Calculations on Si: the Si(001) surface with 2 Ge and 3 H added, structure 27cd29 with PBEsol yield an E$_{rel}$ (start = 0) of 0.02 eV.